Simulation summary

Task: estimate the transition-state theory on r2SCAN+rVV10 result for bis(acetylacetonato)dicarbonylruthenium adsorbed on a full inhibitor layer of aniline (bound by aniline → C6H6N* + ½ H2; 4.5 per nm²) on clean (100) surface of TiN (surface cell area 1.78 nm²) (remark: not checked against measurements; with estimated vibrations).
Answer: log10[k_des,mol (s⁻¹)] at 150 °C 12.5

Q: What does HSE06-D3(BJ)//r2SCAN+rVV10 give for the reaction O-H* + MoCl5 → O-MoCl4* + HCl at a full inhibitor layer of butanal (bound by butanal + H* → C4H9O*; 3.0 per nm²), less one molecule per cell, on monoclinic ZrO2(-111), hydroxylated (4.5 bridging OH per nm²) (surface cell area 1.33 nm²) (remark: not checked against measurements)?
A: The TS energy relative to separated reactants is -1.26 eV, the activation energy from the adsorbed state is 0.59 eV, the shift of the transition-state energy by the inhibitor, inhibited less uninhibited surface, each at its best site is 1.18 eV, the adsorbed-product state energy with respect to the isolated reactants is -2.28 eV and the ΔE, separated reactants → separated products is -1.96 eV.

Task: estimate the optB88-vdW//r2SCAN+rVV10 result for MoO2Cl2 adsorbed on a full inhibitor layer of butanethiol (bound by BuSH → C4H9S* + ½ H2; 6.1 per nm²) on clean W(110) (surface cell area 1.48 nm²) (remark: not checked against measurements; it binds more strongly between the inhibitors; the adsorbed precursor is ionized, so this holds only at about one per cell).
Answer: adsorption energy for molecular (undissociated) adsorption, negative if favourable -0.80 eV

Q: What does ωB97M-V//r2SCAN+rVV10 give for the reaction HfCl4 → HfCl3* + Cl* at a full inhibitor layer of benzoic acid (bound by PhCOOH + OH* → C7H5O2* + H2O; 5.0 per nm²), less one molecule per cell, on amorphous HfO2 with 6.7 OH per nm² (1.19 nm² cell) (remark: not checked against measurements; one patch of a glass that a learned potential made; the top may be a constrained point on the way into the layer)?
A: The TS energy relative to separated reactants is -0.06 eV and the shift of the transition-state energy by the inhibitor, inhibited less uninhibited surface, each at its best site is 2.49 eV.

Q: What does transition-state theory on rev-vdW-DF2//r2SCAN+rVV10 give for the reaction Mo(CO)6 → Mo(CO)5* + CO at a full inhibitor layer of octylphosphonic acid (bound by OctPO3H2 → OctPO3H2*; 4.5 per nm²), less one molecule per cell, on amorphous Al2O3 surface with an OH density of 7.2 nm⁻² (at a gas pressure of 10 Pa, in a 1.11 nm² simulation cell) (remark: not checked against measurements; a higher saddle may lie on the way; an unconfirmed saddle; one patch of a glass that a learned potential made; the reference layer relaxed to a lower form; the separated products may be too high; the slab has a lower form; with estimated vibrations)?
A: The log10 of net reaction events per site per second at 150 °C, disregarding competing reactions is -26.1, the log10 of net reaction events per site per second at 250 °C, disregarding competing reactions is -21.2 and the log10 of net reaction events per site per second at 350 °C, disregarding competing reactions is -17.8.

Task: estimate the transition-state theory on r2SCAN+rVV10 (no better than guessing on published processes) result for the initial uptake of tetraisopropoxohafnium with no inhibitor on pair of bare Cu(111) and, as its reference, amorphous HfO2 with 6.7 OH/nm² (P_prec = 10 Pa) (remark: this method missed its lab check on sticking probabilities; first steps on ideal surfaces, not a film's selectivity; one patch of a glass that a learned potential made; this approach missed its lab check on selectivity; uptake on Cu(111) may be too high; uptake on HfO2 may be too high).
Answer: base-10 logarithm of the uptake rate on Cu(111) relative to HfO2 at 150 °C 0.0, base-10 logarithm of the uptake rate on Cu(111) relative to HfO2 at 250 °C 0.0 and base-10 logarithm of the uptake rate on Cu(111) relative to HfO2 at 350 °C 0.0

Q: What does transition-state theory on r2SCAN+rVV10 give for the reaction O-[C4H12NSi]* + MoO2Cl2 → O-MoOCl2(O[C4H12NSi])* at a full inhibitor layer of bis(dimethylamino)dimethylsilane (bound by SiMe2(NMe2)2 + H* → SiC4H12N* + C2H7N; 2.0 per nm²) on OH-terminated a-MoO3 (4.1 OH/nm²) as a model for molybdenum native oxide (at a gas pressure of 10 Pa, in a 1.46 nm² simulation cell) (remark: not checked against measurements; one patch of a glass that a learned potential made; the product can fall back, so it assumes a further step that takes 1 s; with estimated vibrations)?
A: The log10 of net reaction events per site per second at 250 °C, disregarding competing reactions is -9.6, the log10 of net reaction events per site per second at 400 °C, disregarding competing reactions is -10.0 and the log10 of net reaction events per site per second at 550 °C, disregarding competing reactions is -10.8.

Task: estimate the transition-state theory on r2SCAN+rVV10 result for bis(ethylcyclopentadienyl)ruthenium adsorbed on a full inhibitor layer of benzoic acid (bound by PhCOOH + OH* → C7H5O2* + H2O; 3.4 per nm²) on amorphous SiO2 surface with an OH density of 4.1 nm⁻² (surface cell area 1.45 nm²) (remark: not checked against measurements; one patch of a glass that a learned potential made; the slab has a lower form; with estimated vibrations).
Answer: activation energy of non-dissociative desorption at 250 °C (Arrhenius) 0.70 eV, log10(ν_des / s⁻¹) for desorption of the intact molecule at 250 °C 18.2, log10[k_des,mol (s⁻¹)] at 150 °C 9.8, log10[k_des,mol (s⁻¹)] at 250 °C 11.5 and log10[k_des,mol (s⁻¹)] at 350 °C 12.5

Task: estimate the r2SCAN+rVV10 result for the reaction C3H9Si* → CH3* + C2H6Si* at a full inhibitor layer of (dimethylamino)trimethylsilane (bound by SiMe3(NMe2) → SiC3H9* + C2H6N*; 1.3 per nm²) on clean C54-TiSi2(001) surface (surface cell area 1.57 nm²) (remark: this method missed its lab check on layers' densities and losses; the products may lie far above their lowest places; the slab has a lower form).
Answer: ΔEr (products adsorbed on the surface) 0.66 eV

Task: estimate the optB88-vdW//r2SCAN+rVV10 result for the reaction HfCl4 → HfCl3* + Cl* at a full inhibitor layer of CF3C2H4SH (bound by CF3C2H4SH → C3H4SF3* + ½ H2; 5.7 per nm²), less one molecule per cell, on clean Ru(0001) (surface cell area 1.57 nm²) (remark: not checked against measurements; the inhibitors move aside, over an unknown barrier; the reference layer relaxed to a lower form).
Answer: adsorbed-product state energy with respect to the isolated reactants -0.49 eV

Task: estimate the transition-state theory on r2SCAN+rVV10 result for the reaction MoO2Br* + H2 → MoHOBr(OH)* on amorphous Ta2O5 with 4.7 OH per nm², carrying the product of O-H* + MoO2Br2 → O-MoO2Br* + HBr (1.27 nm² cell, gas at 10 Pa) (remark: not checked against measurements; one patch of a glass that a learned potential made; the precursor's own reaction is doubtful; the reference surface relaxed to a lower form; the slab has a lower form; with estimated vibrations).
Answer: log10 of the forward prefactor in s⁻¹ at 250 °C, with the adsorbed state as the initial state 9.9 and log10 of the first-order rate constant for reaction of the adsorbed species, in s⁻¹, at 250 °C -4.9

Q: What does transition-state theory on r2SCAN+rVV10 give for the reaction WF5* + H2 → WHF4* + HF on disordered RuO2 layer on Ru(0001), with 3.8 OH per nm² (a model of ruthenium's native oxide), carrying the product of WF6 → WF5* + F* (with further changes of bonds) (at a gas pressure of 10 Pa, in a 1.57 nm² simulation cell) (remark: not checked against measurements; one patch of a glass that a learned potential made; the precursor's own reaction is doubtful)?
A: The Arrhenius activation energy Ea with the adsorbed state as initial state, T = 250 °C is 1.58 eV, the log10 of the forward prefactor in s⁻¹ at 250 °C, with the adsorbed state as the initial state is 10.8, the log10 of the first-order rate constant for reaction of the adsorbed species, in s⁻¹, at 250 °C is -4.5, the log10 of the reverse rate constant in s⁻¹ at 250 °C is 9.7, the Arrhenius activation energy for desorption of the gaseous product at 250 °C is 0.36 eV and the log10 of the prefactor of desorption of the gaseous product in s⁻¹ at 250 °C is 15.7.

Task: estimate the transition-state theory on optB88-vdW//r2SCAN+rVV10 result for the reaction O-H* + RuO4 → O-RuO3(OH)* on amorphous InGaZnO4 surface with an OH density of 6.9 nm⁻² (at a gas pressure of 10 Pa, in a 1.16 nm² simulation cell) (remark: r2SCAN+rVV10 missed its lab check on sticking probabilities; its electronic state is in doubt; one patch of a glass that a learned potential made; the slab has a lower form; with estimated vibrations).
Answer: log10 of the first-order rate constant for reaction of the adsorbed species, in s⁻¹, at 250 °C 2.4

Task: estimate the transition-state theory on rev-vdW-DF2//r2SCAN+rVV10 result for the reaction [C6H5N]H* + HfCl4 → [C6H5N]HfCl3* + HCl at a full inhibitor layer of aniline (bound by aniline → C6H6N* + H*; 3.6 per nm²) on CoSi2(111) terminating in a Si-Co-Si sandwich layer, without adsorbates (at a gas pressure of 10 Pa, in a 1.10 nm² simulation cell) (remark: not checked against measurements; from a constrained structure, not a true saddle; the true top may be higher; with estimated vibrations).
Answer: Arrhenius activation energy Ea with the adsorbed state as initial state, T = 250 °C 1.60 eV, log10 of the first-order rate constant for reaction of the adsorbed species, in s⁻¹, at 250 °C -2.3 and log10 of the fraction of impinging molecules that react at 250 °C -15.4

Task: estimate the transition-state theory on r2SCAN+rVV10 result for the reaction Si-H* + GeCl4 → Si-GeCl3* + HCl on Si0.5Ge0.5(100)-2×1 surface with one hydrogen atom bonded to each end of every dimer (at a gas pressure of 10 Pa, in a 1.22 nm² simulation cell) (remark: this method missed its lab check on sticking probabilities; one random arrangement of the alloy; other bonds change too; with estimated vibrations).
Answer: log10 of net reaction events per site per second at 150 °C, disregarding competing reactions -15.2, log10 of net reaction events per site per second at 250 °C, disregarding competing reactions -12.2, log10 of net reaction events per site per second at 350 °C, disregarding competing reactions -10.1 and log10 of net reaction events per site per second at 450 °C, disregarding competing reactions -8.6

Task: estimate the transition-state theory on optB88-vdW//r2SCAN+rVV10 result for the reaction Hf(NMe2)4 → Hf(NMe2)3* + NMe2* (Hf(NMe2)4 = tetrakis(dimethylamido)hafnium) at a full inhibitor layer of (dimethylamino)trimethylsilane (bound by SiMe3(NMe2) → SiC5H14N* + ½ H2; 2.0 per nm²) on clean Rh(111) (at a gas pressure of 10 Pa, in a 0.99 nm² simulation cell) (remark: not checked against measurements; a surface atom is drawn up, over an unknown barrier; from a constrained structure, not a true saddle; its electronic state is in doubt; r2SCAN+rVV10's magnetism here may be an artefact; the final products' energy is unknown; with estimated vibrations).
Answer: log10 of net reaction events per site per second at 150 °C, disregarding competing reactions -39.0, log10 of net reaction events per site per second at 250 °C, disregarding competing reactions -32.9 and log10 of net reaction events per site per second at 350 °C, disregarding competing reactions -28.6

Task: estimate the r2SCAN+rVV10 result for the reaction O-H* + Hf(MeCp)2Me(OMe) → O-Hf(MeCp)2Me* + MeOH (Hf(MeCp)2Me(OMe) = methoxo(methyl)bis(methylcyclopentadienyl)hafnium) on (OH + H)/Si(100)-(2×1) (1 OH and 1 H per dimer, all OH on the same side of the row) (surface cell area 1.18 nm²).
Answer: Hf–O bond length of the newly formed bond in the product 2.00 Å

Task: estimate the transition-state theory on r2SCAN+rVV10 result for bis(ethylcyclopentadienyl)ruthenium adsorbed on a full inhibitor layer of 3-hexyne (bound by hexyne + H* → C6H11*; 2.8 per nm²), less one molecule per cell, on Cu2O(100) with a bridging OH density of 5.6 nm⁻², as a model of the native oxide on Cu (at a gas pressure of 10 Pa, in a 1.43 nm² simulation cell) (remark: not checked against measurements; with estimated vibrations).
Answer: log10 of the fractional coverage of physisorbed or chemisorbed intact molecules in equilibrium with the gas at 250 °C, not counting reactions -4.7

Task: estimate the r2SCAN+rVV10 result for H2O adsorbed on a full inhibitor layer of butylphosphonic acid (bound by BuPO3H2 + OH* → PC4H10O3* + H2O; 1.4 per nm²) on amorphous WO3 with 4.1 OH per nm² (a model of tungsten's native oxide) (1.46 nm² cell) (remark: this method missed its lab check on layers' densities and losses; one patch of a glass that a learned potential made).
Answer: adsorption energy for molecular (undissociated) adsorption, negative if favourable -0.65 eV

Q: What does transition-state theory on rev-vdW-DF2//r2SCAN+rVV10 give for the reaction Si(NCO)4 → Si(NCO)3* + NCO* at a full inhibitor layer of aniline (bound by aniline → C6H6N* + ½ H2; 5.4 per nm²), less one molecule per cell, on clean Cu(111) (at a gas pressure of 10 Pa, in a 1.48 nm² simulation cell) (remark: not checked against measurements; a higher saddle may lie on the way; a surface atom is drawn up, over an unknown barrier; an unconfirmed saddle; with estimated vibrations)?
A: The log10 of the first-order rate constant for reaction of the adsorbed species, in s⁻¹, at 250 °C is -14.6.

Q: What does optB88-vdW//r2SCAN+rVV10 give for MoO2Cl2 adsorbed on θ-TaN(0001), with a full layer of NH in the places of the next N (surface cell area 0.89 nm²) (remark: not checked against measurements; crowded by its periodic images; its electronic state is in doubt; the adsorbed molecule is an ion)?
A: The adsorption energy for molecular (undissociated) adsorption, negative if favourable is -0.82 eV.

Task: estimate the transition-state theory on r2SCAN+rVV10 (no better than guessing on published processes) result for the initial uptake of bis(ethylcyclopentadienyl)ruthenium with no inhibitor on Ru(0001) (bare) vs. amorphous HfO2 (bare) (P_prec = 10 Pa) (remark: this method missed its lab check on sticking probabilities; first steps on ideal surfaces, not a film's selectivity; one patch of a glass that a learned potential made; the limits are for a further step that takes 1 s or no time; this approach missed its lab check on selectivity; uptake on Ru(0001) may be too high; uptake on bare HfO2 may be too low).
Answer: lower limit of the decimal logarithm of the uptake rate on Ru(0001) relative to that on bare HfO2 at 150 °C 0.0, lower limit of the decimal logarithm of the uptake rate on Ru(0001) relative to that on bare HfO2 at 250 °C 0.0, upper limit of log10[r(Ru(0001))/r(bare HfO2)] at 150 °C 16.2 and upper limit of log10[r(Ru(0001))/r(bare HfO2)] at 250 °C 14.0

Task: estimate the r2SCAN+rVV10 result for the reaction MoCl5 → MoCl4* + Cl* at a full inhibitor layer of pinacolborane (bound by HBpin → BC6H12O2* + ½ H2; 2.6 per nm²) on bare Mo(110) (1.54 nm² cell) (remark: not checked against measurements; other bonds change too).
Answer: adsorbed-product state energy with respect to the isolated reactants -4.45 eV

Q: What does r2SCAN+rVV10 give for the reaction Ru(tmm)(CO)3 → Ru(tmm)(CO)2* + CO* (Ru(tmm)(CO)3 = tricarbonyl(trimethylenemethane)ruthenium) at a full inhibitor layer of butanethiol (bound by BuSH → C4H9S* + H*; 2.5 per nm²), less one molecule per cell, on clean (100) surface of TiC (surface cell area 1.21 nm²) (remark: not checked against measurements)?
A: The TS energy relative to separated reactants is -0.59 eV, the activation energy from the adsorbed state is 1.02 eV, the shift of the transition-state energy by the inhibitor, inhibited less uninhibited surface, each at its best site is 0.09 eV and the adsorbed-product state energy with respect to the isolated reactants is -0.61 eV.

Task: estimate the transition-state theory on rev-vdW-DF2//r2SCAN+rVV10 result for the reaction Ru(tmm)(CO)3 → C7H5O3Ru* + H* (by C-H scission; Ru(tmm)(CO)3 = tricarbonyl(trimethylenemethane)ruthenium) on bare W-terminated WC(0001) (at a gas pressure of 10 Pa, in a 0.88 nm² simulation cell) (remark: this method missed its lab check on sticking probabilities; the adsorbed molecule has a nearly broken bond; with estimated vibrations).
Answer: Arrhenius activation energy Ea with the adsorbed state as initial state, T = 250 °C 0.48 eV and log10 of the first-order rate constant for reaction of the adsorbed species, in s⁻¹, at 250 °C 9.1

Q: What does transition-state theory on r2SCAN+rVV10 give for the reaction [C4H7O]* + Hf(NMe2)4 → NMe2* + [C4H7O]Hf(NMe2)3* (Hf(NMe2)4 = tetrakis(dimethylamido)hafnium) at a full inhibitor layer of butanal (bound by butanal → C4H7O* + ½ H2; 5.4 per nm²) on clean Pt(111) (at a gas pressure of 10 Pa, in a 1.67 nm² simulation cell) (remark: not checked against measurements; a structure isn't fully relaxed; from a constrained structure, not a true saddle; the reference layer relaxed to a lower form; with estimated vibrations)?
A: The log10 of the forward prefactor in s⁻¹ at 250 °C, with the adsorbed state as the initial state is 9.2 and the log10 of the first-order rate constant for reaction of the adsorbed species, in s⁻¹, at 250 °C is -18.5.

Q: What does rev-vdW-DF2//r2SCAN+rVV10 give for the reaction HfCp(NMe2)3 → Hf(NMe2)3* + C5H5* (with further changes of bonds; HfCp(NMe2)3 = (cyclopentadienyl)tris(dimethylamido)hafnium) on clean NiSi(010) (Pnma setting, b the shortest axis) (surface cell area 1.13 nm²) (remark: r2SCAN+rVV10 missed its lab check on barriers; a lower path may exist; crowded by its periodic images; other bonds change too; the slab has a lower form)?
A: The activation energy from the adsorbed state is 1.38 eV and the TS energy relative to separated reactants is -0.45 eV.